Computed values

crystal  symmetry  case  experiment  functional  remark  result
hexagonal InGaO3  -  P = 3 GPa  InGaO3 (β-Ga2O3 type, C2/m) at ambient pressure: band gap = 3.3 eV (approximate)  DFT-r2SCAN  -  calculated band gap 2.29 eV
As2 C1 Ca2 Sc2  No. 187  keeping the Sr2Sc2CAs2 lattice  -  DFT-PBEsol  doubtful  average DOS within approximately ±0.2 eV of the Fermi level 0.176 states/eV per atom